Computed values

crystal, case, method, remark, result
clean (110) facet of W, "reaction [C4H9S]* + HfCp2Cl2 → Cl* + [C4H9S]Hf(C5H5)2Cl (HfCp2Cl2 = dichlorobis(cyclopentadienyl)hafnium) at a full inhibitor layer of butanethiol (bound by BuSH → C4H9S* + ½ H2; 6.1 per nm²), less one molecule per cell,, 1.48 nm² cell, gas at 10 Pa", transition-state theory on rev-vdW-DF2//r²SCAN+rVV10, "not checked against measurements; from a constrained structure, not a true saddle; the final products' energy is unknown; the reference layer relaxed to a lower form; with estimated vibrations", "log10 of the net rate per site in s⁻¹, ignoring competing reactions (150 °C) -56.0; log10 of the net rate per site in s⁻¹, ignoring competing reactions (250 °C) -45.7; log10 of the net rate per site in s⁻¹, ignoring competing reactions (350 °C) -38.6"
bare Mo(110), "reaction MoF6 → MoF5* + F* at a full inhibitor layer of butanethiol (bound by BuSH → C4H9S* + ½ H2; 5.9 per nm²), 1.54 nm² cell, gas at 10 Pa", transition-state theory on optB88-vdW//r²SCAN+rVV10, "not checked against measurements; each molecule is taken to wait as the bound ion; from a constrained structure, not a true saddle; the adsorbed precursor is ionized, so this holds only at about one per cell; the inhibitors move aside, over an unknown barrier; the product can fall back, so it assumes a further step that takes 1 s; the top may be a constrained point on the way into the layer; with estimated vibrations", "log10 of the net rate per site in s⁻¹, ignoring competing reactions (250 °C) -6.2; log10 of the net rate per site in s⁻¹, ignoring competing reactions (400 °C) -6.6; log10 of the net rate per site in s⁻¹, ignoring competing reactions (550 °C) -7.6"